First-principles data

With RPBE on rescaled r2SCAN geometries, we obtain for interstitial C in Nb2N (P-31m) (C takes a site of N and pushes that atom out, under 1 bar each of CH4 and H2, if no compound forms) (remark: not checked against measurements; the lowest interstitial has a host atom off its site, which may take a high barrier to reach; in the undisturbed crystal it would dissolve less, bind to vacancies more strongly and perhaps move faster; beyond the dilute limit, so only a formal value) a log10 of the solubility in C atoms per host atom (400 °C) of 0.7 and a log10 of the solubility in C atoms per host atom (800 °C) of 2.7.

With DFT (r2SCAN), we obtain for C bound to a monovacancy in Zr (zirconium) (No. 194) (vacancies in equilibrium, under 1 bar each of CH4 and H2, if no compound forms) (remark: not checked against measurements; a site further from the vacancy may bind it more) a log10 of the solubility in C atoms per host atom (100 °C) of -11.7 and a log10 of the solubility in C atoms per host atom (400 °C) of -3.8.